Simulation summary

Calculations on La₂Te (I4/mmm) with PBEsol yield a shear modulus of elasticity of 26 GPa and a Young's modulus (Y) of 69 GPa.
As measured, LuAlO3 (Pnma) has a thermal conductivity of 11 W/(m K) (perovskite, single crystal, 298 K, undoped, approximate average of literature data). With Boltzmann equation in r2SCAN, we obtain for lutetium orthoaluminate (Pnma) a coherence fraction κ_C/(κ_P + κ_C) at 300 K from r2SCAN BTE calculations of 4.64 %, a lattice thermal conductivity anisotropy ratio κ_max/κ_min at 300 K (BTE, r2SCAN) of 1.12, a lattice thermal conductivity along the least conductive direction at 300 K (r2SCAN) of 10.35 W/(m K), a mean phonon Γ/ω at 300 K (r2SCAN BTE) of 1.39 % and a BTE-calculated mean phonon thermal conductivity κ_ph at 300 K using the r²SCAN functional of 11.14 W/(m K).